DFT results

niobium tin carbide MAX phase / PBE / volume: 16 Å³ per atom
AlGa$_{2}$PAs$_{2}$ (space group Imm2, orthorhombic), +1% biaxial strain in the (001) plane / PBE / longest distance from P to its first shell of neighbours: 2.413 Å / strain normal to the (001) plane: -0.892 %
Ag$_{2}$CuBN$_{2}$ (space group I4/mmm, tetragonal) / LDA / calculated band gap: 0.0 eV
Mo$_{2}$Nb (space group Fmmm, orthorhombic) / PBE / bulk modulus: 231 GPa
Al$_{6}$Cu$_{2}$AgCo (space group P3m1, trigonal), +0.8% uniaxial strain along [0001] / PBEsol / mean transverse strain: -0.143 %
VFeSr$_{2}$O$_{6}$ (space group P4/mmm, tetragonal), at 4 GPa / PBEsol / volume: 11 Å³ per atom
GaIn$_{2}$As$_{3}$ (space group Imm2, orthorhombic), +2% biaxial strain in the (001) plane, other dimensions held / SevenNet-l3i5 (machine-learned potential) (remark: without LO-TO splitting) / top optical phonon: 213 cm⁻¹
RuTiCl6, sheet / PBEsol / calculated band gap: 0.9 eV